Simulation summary

| formula | symmetry | system | functional | remark | result |
|---|---|---|---|---|---|
| O_i near the Al₂O₃/4H-SiC(0001) interface | - | interface 2, 4H-SiC(000-1) (C face) against a-Al₂O₃, site 0.5 Å into the Al₂O₃, nearest neighbours 3 Al for charge 0 and 4 Al for charge -2 | HISS | one site in one model; shallow levels aren't counted; includes a wider rearrangement of the stack; the defect moves or rebonds away from this site; its depth differs with its charge | stable charge with the Fermi level at the VBM of 4H-SiC 0.00 e; stable charge with the Fermi level at the CBM of 4H-SiC -2 e |
| orthorhombic Rh1 Si1 | Pnma | vacancy-assisted Ge migration, replacing silicon, paired with a silicon vacancy, b the shortest and c the longest axis | optB86b-vdW on r2SCAN geometries | not checked against measurements | solute-vacancy binding energy (positive if they attract) 0.09 eV |
| BeSe | F-43m | (110) surface, 18.3 Å slab, relaxed in the 1×1 cell, cut between atomic planes 1.83 Å apart, with Be and Se outermost on both sides | DFT (r2SCAN) | on a k-mesh that may miss the band edges | calculated band gap of the slab (with its surface states) 2.86 eV |
| diamond (C) | - | Al substitutional, net charge -1 e | HSE06 (partly with r2SCAN force constants) + T-matrix | not checked against measurements | lowest resonant phonon-scattering frequency (sharp or broad, from the scattering phase shifts) 12 THz |
| (001) face of silicon (2×1 structure, rest of the surface covered with H) | - | band of the rock of GeH3 bonded to Ge (2 modes per cell) at the reacting site after the step Ge2H6(g) → Ge2H5* + H* (at the two atoms of one dimer (bare Si and bare Si)), slab model with a cell area of 2.4 nm² | r2SCAN+rVV10 | not checked against measurements; the product may have lower forms | infrared intensity (per cell, field normal to the surface) 8.2 km/mol |
| amorphous indium zinc oxide with an atomic In:Zn ratio of 2:1 | - | In atom (bonded to 5 O; to 4 O without the defect; 3.18 Å from the defect) at an O vacancy (charge +2; the missing O was bonded to 3 In; nearest metals In at 2.4 Å, In at 2.5 Å, Zn at 2.8 Å, In at 3.2 Å and In at 3.4 Å) | HSE06 on r2SCAN geometries | such values missed their lab check, which had only other elements; a learned potential made the glass | quadrupole coupling C_Q of ¹¹⁵In 307 MHz |
| two Cl atoms substituting for neighbouring S atoms in the same atomic plane of free-standing monolayer 2H-MoS₂ | - | - | rev-vdW-DF2 | not checked against measurements | formation energy when neutral (from Cl2 gas and α-S) 1.99 eV |
| β-Si3N4 | P63/m | B on Si's site next to Si on N's site, on the N site with 3 Si neighbours at a mean 1.73 Å, net spin 0 μB at charge +2 and 1 μB at charge +1 | DD-r2SCAN | such values missed their lab check | emission width at 0 K (electron capture at charge +2) 0.64 eV; emission width at 0 K (hole capture at charge +1) 0.54 eV |
| tetragonal Al2 Cu1 | I4/mcm | suspended (100)-oriented film, 1.1 nm in thickness,, 11-layer slab, Al-terminated on both sides, outermost Al–Al interlayer spacing 1.09 Å before relaxation, ordered Cl adlayer on the top surface at 3.5 atoms/nm², transport along [010] at 300 K | DFT (r2SCAN) | not checked against measurements; partly reconstructed from the ideal cut | ballistic conductance per width (Fermi level shifted by -0.2 eV) 9.51 G₀/nm; ballistic conductance per width (Fermi level shifted by -0.1 eV) 10.1 G₀/nm; ballistic conductance per width (Fermi level shifted by +0.1 eV) 9.25 G₀/nm; ballistic conductance per width (Fermi level shifted by +0.2 eV) 9.67 G₀/nm |
| corundum (Al₂O₃) | - | Mg incorporated on the Al sublattice complexed with Ga incorporated on the Al sublattice, charge +2, spin 3/2, about C1 symmetry, nucleus: Mg with 6 O at 1.89 to 2.22 Å, part of the defect, 3.25 Å from the atom with the most spin | hybrid DFT (HSE06) | the isotropic part lacks core polarization | principal ²⁵Mg hyperfine value (smallest in size) -0.10 MHz; principal ²⁵Mg hyperfine value (middle in size) 0.12 MHz; principal ²⁵Mg hyperfine value (largest in size) 0.12 MHz |
| t-Hf₀.₂₅Zr₀.₇₅O₂:Sc (P42/nmc) with 12.5% Sc on the cation sublattice and 3.12% charge-compensating V_O on the O sublattice | - | fully relaxed Zr₂₁Hf₇Sc₄O₆₂ supercell, one special quasi-random structure | DFT (r2SCAN) | the same calculation in r2SCAN+rVV10 missed its lab check | energy relative to the polar Pca21 phase 4.4 meV per formula unit |
| baddeleyite-type HfO₂ | - | Li at an interstitial site complexed with Sn incorporated on the Hf sublattice, charge 0, spin 1/2, about C1 symmetry, nucleus: O with 2 Hf at 2.03 to 2.12 Å, 1 Sn at 2.18 Å and 1 Li at 2.21 Å, 2.18 Å from the atom with the most spin | r2SCAN on HSE06 geometries | this charge is never the stable one | quadrupole coupling eQVzz/h of ¹⁷O -2.34 MHz; net spin on the atom (in its Voronoi cell) 0.076 electrons |